Computed values

[DD-PBE0 on HSE06 geometries] silicon-I, iron interstitial adjacent to substitutional zinc, charge -1, spin 3/2, about C3v symmetry, nucleus: Fe with 1 Zn at 2.46 Å and 9 Si at 2.46 to 2.81 Å, part of the defect and with the most spin (remark: transition-metal guests' couplings missed their lab check; the orbital term is left out, and may be large): isotropic ⁵⁷Fe hyperfine coupling a = -11.9 MHz, axial ⁵⁷Fe hyperfine coupling b (A∥ = a + 2b) = 3.50 MHz